{"formula": "OSbSe", "case": "Te-for-Sb substitution in a sheet, 1-in-10 replacement", "xc": "mBEEF", "remark": "doubtful: it includes the strain energy of another functional's geometry", "ΔE_sub [eV]": 1.6}
{"formula": "Ca2Br3Cl", "sg": "Pm", "case": "Ag substituting for Ca (next to 5 Br and 1 Cl), 1 in 8", "xc": "MACE-MPA-0 (machine-learned potential)", "remark": "doubtful", "ΔE_sub [eV]": 5.4}
{"formula": "Ge7Si6Sn3", "sg": "Cm", "case": "Al-for-Ge substitution (site 2 of 7), 1-in-14 replacement", "xc": "HSE06", "ΔE_sub [eV]": 0.5}
{"formula": "Cd8SSe7", "sg": "P3m1", "case": "Zn-for-Cd substitution (site 7 of 8), 1-in-24 replacement", "xc": "PBEsol", "ΔE_sub [eV]": -0.2}
{"formula": "Ag5Al6", "sg": "C2/m", "case": "Cd-for-Al substitution (next to 2 Ag and 10 Al), 1-in-18 replacement", "xc": "PBEsol", "remark": "doubtful", "ΔE_sub [eV]": 0.5}
{"formula": "AsNb", "sg": "I41md", "case": "Cd-for-As substitution, 1-in-18 replacement", "xc": "PBEsol", "ΔE_sub [eV]": 3.8}
{"formula": "F5Rb2Ti", "sg": "P4/mmm", "case": "Br-for-F substitution (2-fold site), 1-in-20 replacement", "xc": "r2SCAN", "remark": "doubtful: the cells may differ in a second way, such as a distortion that only some of them made, so their differences needn't come from the stated change", "ΔE_sub [eV]": 3.1}
{"formula": "scheelite-type BaO4W", "sg": "I41/a", "case": "Ru-for-W substitution, 1-in-4 replacement", "xc": "r²SCAN+rVV10", "remark": "doubtful: it includes the strain energy of another functional's geometry", "ΔE_sub [eV]": 6.4}
{"formula": "Mo2SeTe3", "sg": "P2/m", "case": "P-for-Se substitution, 1-in-4 replacement", "xc": "MACE-MPA-0 (machine-learned potential)", "remark": "doubtful: it includes the strain energy of another functional's geometry", "ΔE_sub [eV]": 1.0}
{"formula": "TiNb2Mo", "sg": "Fm-3m", "case": "Sn substituting for Nb, 1 in 32", "xc": "r²SCAN+rVV10", "ΔE_sub [eV]": -1.0}
{"formula": "GeMn3Ta2", "sg": "R-3m", "case": "Hf-for-Ta substitution, 1-in-8 replacement", "xc": "HSE06", "remark": "doubtful", "ΔE_sub [eV]": -1.9}
{"formula": "Ba2O6SnZr", "sg": "Fm-3m", "case": "Pb-for-Sn substitution, 1-in-4 replacement", "xc": "MACE-MPA-0 (machine-learned potential)", "ΔE_sub [eV]": 2.7}
{"formula": "Pt2S8Se2Sn3", "sg": "P3m1", "case": "P-for-S substitution (site 5 of 8), 1-in-24 replacement", "xc": "rVV10", "ΔE_sub [eV]": 0.7}
{"formula": "Li2SrAg2P2", "sg": "R-3m", "case": "Sn substituting for P, 1 in 8", "xc": "PBEsol", "ΔE_sub [eV]": 1.3}
{"formula": "Cu2Se2SiTe2Zn", "sg": "C2", "case": "Ge-for-Si substitution, 1-in-4 replacement", "xc": "MS-B86bl", "remark": "doubtful: it includes the strain energy of another functional's geometry", "ΔE_sub [eV]": 0.1}
{"formula": "AsIn2Sb", "sg": "I-42d", "case": "S-for-As substitution, 1-in-8 replacement", "xc": "r²SCAN+D3(BJ)", "remark": "doubtful: it includes the strain energy of another functional's geometry", "ΔE_sub [eV]": 0.0}
{"formula": "CsZnAs", "sg": "C2/m", "case": "P substituting for As, 1 in 12", "xc": "PBEsol", "ΔE_sub [eV]": 0.1}
{"formula": "Cu2Al3", "sg": "P-3m1", "case": "Hf substituting for Cu, 1 in 12", "xc": "r2SCAN", "remark": "doubtful", "ΔE_sub [eV]": 2.0}
{"formula": "GaRh7", "sg": "Fm-3m", "case": "Cd-for-Ga substitution, 1-in-4 replacement", "xc": "PET-OMAD-S (machine-learned potential)", "ΔE_sub [eV]": 1.6}
{"formula": "CdKNaS4Sn", "sg": "I-4", "case": "Au-for-Cd substitution, 1-in-4 replacement", "xc": "LDA", "remark": "doubtful: it includes the strain energy of another functional's geometry", "ΔE_sub [eV]": 1.6}
{"formula": "MoV3W3", "sg": "P-1", "case": "Fe-for-Mo substitution, 1-in-4 replacement", "xc": "MACE-MPA-0 (machine-learned potential)", "ΔE_sub [eV]": 0.5}
{"formula": "ScSe2Y", "sg": "P4/mmm", "case": "Cl-for-Se substitution (next to 2 Sc and 4 Y), 1-in-16 replacement", "xc": "MACE-MPA-0 (machine-learned potential)", "ΔE_sub [eV]": 0.9}
{"formula": "O2Ru", "sg": "Pa-3", "case": "Rh-for-Ru substitution, 1-in-8 replacement", "xc": "r²SCAN+D3(BJ)-ATM", "ΔE_sub [eV]": 0.4}
{"formula": "AlCNbZr", "sg": "P63mc", "case": "Ta-for-Nb substitution, 1-in-8 replacement", "xc": "r2SCAN", "ΔE_sub [eV]": 0.0}